Calculated properties

[binary-encounter-Bethe (BEB) theory on G0W0 levels//ωB97X-D3(BJ)] gaseous HfF, name: hafnium monofluoride (remark: not checked against measurements): total cross section for ionization by electron impact at 50 eV = 7.28 Å², total cross section for ionization by electron impact at 70 eV = 7.25 Å², total cross section for ionization by electron impact at 100 eV = 6.83 Å², total cross section for ionization by electron impact at 200 eV = 5.33 Å², total cross section for ionization by electron impact at 500 eV = 3.15 Å², total cross section for ionization by electron impact at 1000 eV = 1.92 Å²
[DD-r2SCAN] ordered Hf₀.₅Zr₀.₅O₂ [Pc], complex of an Y dopant on a Zr site and H in an interstitial position, total spin moment of 1 μB in the -1 charge state and 0 μB in the -2 charge state, with a metastable structure in the -2 charge state (remark: one charge is never the lowest (negative U); such values missed their lab check): vertical photoionization energy for electron emission from charge state -2 = 5.25 eV
[r2SCAN] amorphous multicomponent oxide with In, Ga and Zn cations in a mole ratio of 1:4:1, O atom (bonded to 1 In and 3 Ga; 3.70 Å from the defect) at interstitial H (charge -1; as H on metal; nearest metals Ga at 1.5 Å, Ga at 2.6 Å, Ga at 2.6 Å, In at 2.9 Å and Zn at 3.2 Å) (remark: such values missed their lab check; a learned potential made the glass; usually not the lowest form at this charge; includes a lasting rearrangement of the glass): nuclear quadrupole coupling constant C_Q of ¹⁷O = -2.52 MHz, asymmetry ηQ of the quadrupole coupling tensor = 0.53
[r2SCAN+rVV10] (110) superlattice composed of the perovskites CaTiO₃ and CaZrO₃, P21/c symmetry, alternating blocks of 1 and 1 cation planes, mechanically free (remark: not checked against measurements): theoretical band gap = 3.8 eV
[binary-encounter-Bethe (BEB) theory on G0W0 levels//ωB97X-D3(BJ)] gaseous PtF2, name: platinum difluoride (remark: not checked against measurements): maximum total ionisation cross section by electron impact = 7.94 Å², position of the maximum in the electron ionisation cross-section = 98 eV
[r2SCAN] amorphous InZnO_x (In/Zn = 1/5), 17 non-hydroxyl O atoms (those within 4 Å of the defect) at an O vacancy holding two H (charge +2; as one H on metal and a hydroxyl; the missing O was bonded to 2 In and 2 Zn; nearest metals Zn at 1.8 Å, In at 2.4 Å, In at 2.4 Å, Zn at 2.8 Å and Zn at 3.6 Å) (remark: not checked against measurements; a learned potential made the glass; without the cell's charged background, about 0.2 eV higher per unit of positive charge): average defect-induced change in the initial-state O 1s binding energy of the same atoms = 0.17 eV
[r2SCAN+rVV10] HfF4(100) with one added HfF4 unit, reaction Hf* + CO(g) → Hf(CO)* at the added Hf atom (originally bonded to 6 F), 1.52 nm² cell (remark: not checked against measurements): ΔE_rxn for the ligand-uptake step = -0.56 eV
[r2SCAN] amorphous InZnO_x (In/Zn = 2/1), Zn atom (bonded to 4 O; 3.89 Å from the defect) at interstitial H (charge -1; as H on metal; nearest metals In at 1.9 Å, In at 1.9 Å, In at 2.5 Å, In at 3.1 Å and In at 3.4 Å) (remark: such values missed their lab check; a learned potential made the glass; the structure isn't a minimum in HSE06; usually not the lowest form at this charge; includes a lasting rearrangement of the glass): ⁶⁷Zn quadrupole coupling constant (C_Q) = -22.8 MHz, asymmetry ηQ of the quadrupole coupling tensor = 0.23
[r2SCAN] ZrO₂ (Pca2₁), -2% biaxial strain relative to the polar phase's (011) plane, lowest-energy orientation for this phase (remark: not checked against measurements): theoretical band gap = 4.5 eV
[RPBE on r2SCAN geometries] ZrSi₂ [Cmcm], Pt dopant on a Si site, most favorable crystallographically distinct site, rich conditions limited only by the pure elements or spontaneous vacancies, no other intermetallics or compounds included (remark: not checked against measurements): solution energy of Pt under Zr-rich conditions, relative to bulk Pt = -1.81 eV, solution energy of Pt under Si-rich conditions, relative to bulk Pt = -0.98 eV
[HISS] rutile (TiO₂), Mg dopant on a Ti site, total spin moment of 1 μB in the -1 charge state and 0 μB in the -2 charge state (remark: one charge is never the lowest (negative U); depends on the cell's size; such values missed their lab check): ħΩ (charge -1, -1/-2 configuration coordinate) = 36 meV, structural relaxation energy of the q = -2 state from the atomic positions of the q = -1 state = 1.71 eV, Huang-Rhys parameter for charge state -2, from the relaxed geometry of charge state -1 = 39, ħΩ (charge -2, -1/-2 configuration coordinate) = 40 meV, FWHM at 0 K of the luminescence from electron capture by a centre of charge -1 = 0.61 eV
[HSE06] baddeleyite-type HfO₂, complex of a Sn dopant on a Hf site and a W dopant on a Hf site, spin-1/2 center with charge -1 and roughly C1 symmetry (remark: this charge is never the stable one; may be spin-contaminated): total hafnium spin population = -0.01 electrons, total oxygen spin population = -0.07 electrons, total tin spin population = -0.38 electrons, total tungsten spin population = 1.46 electrons
[RPBE//rev-vdW-DF2] elementary step Si₃H₈* → SiH₃SiH₂SiH₂* + H* on the Si-precovered (15.8 per nm²) Si-terminated PtSi(011) surface, axes b < a < c, supercell area of 1.58 nm² (remark: the search may have missed a lower arrangement of the layer; the reactant is unbound in this method, so this means little): activation barrier relative to the adsorbed reactant = 0.74 eV
[PBEsol on r2SCAN geometries] Ni₃Si [Pm3̄m], Co dopant on a Si site, rich limits from the elemental reference phases or the onset of spontaneous vacancy formation, neglecting secondary compound phases (remark: not checked against measurements): solution energy of Co under Ni-rich conditions, relative to bulk Co = 0.65 eV, solution energy of Co under Si-rich conditions, relative to bulk Co = 2.77 eV
[RPBE ΔSCF on r2SCAN+rVV10 geometries] NH-terminated TiN(111) (1 ML of NH on the sites of the next N layer), Zr atom (in C6H18N3Zr; bonded to 3 N, and to 3 N of the surface) of the adsorbed product of the step N-H* + Zr(NMe2)4 → N-Zr(NMe2)3* + HNMe2, θ = 1.08 nm⁻² (remark: not checked against measurements; an idealized termination; the product may have lower forms; less sure for a transition metal in a compound): core-level Zr 3d5/2 binding-energy shift (relative to Zr bonded to 4 N in gaseous Zr(NMe2)4, after adding the adsorbate-free surface's work function) = -2.17 eV
[LDA on r2SCAN+rVV10 geometries] shorted thin-film capacitor of wurtzite-structured ZnO(0001) with N-terminated ZrN(111) as top and bottom electrodes, single-domain slab with 8 cation planes, ZrN in the NaCl structure strained to fit it, atomically abrupt interfaces (remark: the same calculation in r2SCAN+rVV10 missed its lab check; carriers spilled into the film in r2SCAN+rVV10, so barriers and fields reflect a pinned band edge, not the interface; includes any change in the interface's bonding): electron barrier change ΔΦn upon polarization switching (away from the electrode minus toward it) = 1.20 eV